compound  symmetry  case  functional  result
strontium lanthanum gallium oxide (SrLaGaO4)  I4mm  -0.75% biaxial strain in the (110) plane  PET-OMat-S+D3(BJ) (machine-learned potential)  E_strained − E_unstrained 1.270 meV atom⁻¹; average in-plane stress (tensile positive) -2.074 GPa
orthorhombic tridymite (SiO2)  C222_1  -1.5% uniaxial strain along [010]  PBE  E_strained − E_unstrained 0.723 meV atom⁻¹; stress along the uniaxial loading direction (positive for tension) -1.006 GPa
zincblende CuCl  F-43m  +1.5% biaxial strain in the (110) plane, other dimensions held  PBE  E_strained − E_unstrained 2.432 meV atom⁻¹; average in-plane stress (tensile positive) 1.515 GPa
palladium nickel germanide (PdNiGe2)  Pmn2_1  +1% uniaxial strain along [100]  PET-MAD-S 1.6 (machine-learned potential)  E_strained − E_unstrained 0.318 meV atom⁻¹; stress along the uniaxial loading direction (positive for tension) 0.695 GPa
Ge5SiN8  R-3m  -3.6% uniaxial strain along [1-100], other dimensions held  PBEsol  E_strained − E_unstrained 22.33 meV atom⁻¹; stress along the uniaxial loading direction (positive for tension) -20.73 GPa
Ge2Si  P3m1  +2% uniaxial strain along [11-20], other dimensions held  PBEsol  E_strained − E_unstrained 3.930 meV atom⁻¹; stress along the uniaxial loading direction (positive for tension) 2.888 GPa
magnesium zinc oxide (MgZnO2)  P4/mmm  +3% biaxial strain in the (001) plane, other dimensions held  vdW-DF-cx  E_strained − E_unstrained 19.67 meV atom⁻¹; average in-plane stress (tensile positive) 10.04 GPa
PbFCl-type BaFCl  -  +2.4% biaxial strain in the (001) plane, other dimensions held  PET-OMat-S (machine-learned potential)  E_strained − E_unstrained 7.333 meV atom⁻¹; average in-plane stress (tensile positive) 1.891 GPa
W-Re compound W3Re  Immm  +3% uniaxial strain along [001]  MACE-MPA-0 (machine-learned potential)  E_strained − E_unstrained 15.86 meV atom⁻¹; stress along the uniaxial loading direction (positive for tension) 10.51 GPa
Pt4SSe4Te3  Pm  +1.2% shear strain between [010] and [001]  PBE+D3(BJ)  E_strained − E_unstrained 0.410 meV atom⁻¹; shear stress σs 0.518 GPa
cobalt nickel silicide (Co3NiSi4)  R3  -1% biaxial strain in the (11-20) plane  GFN1-xTB (tight binding)  E_strained − E_unstrained 1.645 meV atom⁻¹; average in-plane stress (tensile positive) -2.296 GPa
2H-WSe2  -  +3% uniaxial strain along [11-20], other dimensions held  CHGNet 0.3.0+D3(BJ) (machine-learned potential)  E_strained − E_unstrained 8.239 meV atom⁻¹; stress along the uniaxial loading direction (positive for tension) 4.170 GPa
Ag-Cu-Ni-Sn compound AgCuNiSn  Pmm2  +1.5% uniaxial strain along [001]  PET-OMat-S (machine-learned potential)  E_strained − E_unstrained 0.746 meV atom⁻¹; stress along the uniaxial loading direction (positive for tension) 0.992 GPa
YScTa2O8  C2  +6.75% shear strain between [100] and [010]  LDA  E_strained − E_unstrained 10.87 meV atom⁻¹; shear stress σs 4.580 GPa
lanthanum copper aluminum oxide (La4CuAlO8)  C2/m  +2.4% biaxial strain in the (010) plane  PBEsol  E_strained − E_unstrained 9.996 meV atom⁻¹; average in-plane stress (tensile positive) 5.117 GPa
Mg-Y-Au-Pb compound MgYAuPb  F-43m  +2% biaxial strain in the (001) plane, other dimensions held  MS2  E_strained − E_unstrained 7.244 meV atom⁻¹; average in-plane stress (tensile positive) 2.628 GPa